LAK on r²SCAN geometries gives In-site-doped In₂O₃ (Ia-3) with [W]/([W] + [In]) = 3.12% (9.5×10²⁰ cm⁻³) (neutral dopants periodically arranged on sites of symmetry 2 with 6-fold oxygen coordination, undoped lattice constants from r2SCAN, SOC omitted) (remark: not checked against measurements; another form is close in energy, and other methods may prefer it) a Fermi level above the conduction band edge (undoped host with as many electrons in jellium) of 1.174 eV.